PBEsol gives Y-doped polar orthorhombic Hf0.25Zr0.75O2 (Pca2₁) with Y on 12.5% of cation sites and charge-compensating vacancies on 3.12% of O sites (unstressed, one Zr21Hf7Y4O62 special quasi-random structure, single-domain, long axis labelled 1, positive 3 along the polarization relative to the fluorite parent phase) (remark: not checked against measurements; a more distorted form of the stress-free polar phase is lower) an elastic constant C11 of 330 GPa, an elastic constant C22 of 367 GPa, an elastic constant C33 of 355 GPa, an elastic constant C23 of 130 GPa, an elastic constant C13 of 113 GPa and an elastic constant C12 of 142 GPa.

optB88-vdW//rev-vdW-DF2 gives the C2 adsorbate on Ru(0001) (remark: the same calculation in rev-vdW-DF2 missed its lab check) a formation energy ΔEf with respect to gaseous CH4 and H2 of 3.04 eV.

r²SCAN molecular dynamics predicts that the recoil ejection of Si(OH) from the surface of β-Si3N4(0001) with 6.0 OH and 6.0 NH per nm² (kick along the outward normal to the group Si(OH) as a whole, which has 3 Si-N bonds to the surface and whose Si lies 1.31 Å below the highest atom, 1.50 nm² cell at 0 K, one trajectory after a recoil of 22.09 eV) has a normal kinetic energy of Si(OH) at 59.42 fs of 3.43 eV, a normal kinetic energy of Si(OH) at 72.65 fs of 2.94 eV and a normal kinetic energy of Si(OH) at 87.98 fs of 2.49 eV.

transition-state theory on rev-vdW-DF2//r²SCAN+rVV10 gives the reaction MoO2Cl2 → MoO2Cl* + Cl* at a full inhibitor layer of trimethoxy(propyl)silane (bound by Si(nPr)(OMe)3 + H* → SiC5H13O2* + CH4O; 2.5 per nm²) on amorphous HfO2 with 6.7 OH per nm² (1.19 nm² cell, gas at 10 Pa) (remark: not checked against measurements; from a constrained structure, not a true saddle; in the adsorbed product the ligand only bridges to the surface; one patch of a glass that a learned potential made; the top may be a constrained point on the way into the layer; with estimated vibrations) a log10 of the reverse rate constant in s⁻¹ at 400 °C of 5.6.